crystal; symmetry; case; method; result
cubic iridium gold telluride (Ir2AuTe4); Fd-3m, No. 227; P(Te) center, 1-in-32 replacement; HSE06; ΔE_sub 0.6 eV
cubic Zr-V-Mn compound ZrVMn4; F-43m, No. 216; neutral vanadium antisite on the manganese site, supercell size: 24 atoms; PBEsol+DMFT; "max. long-lived d moment (PM state) 0.653 μ_B; largest unscreened (instantaneous) d-shell local moment 2.104 μ_B"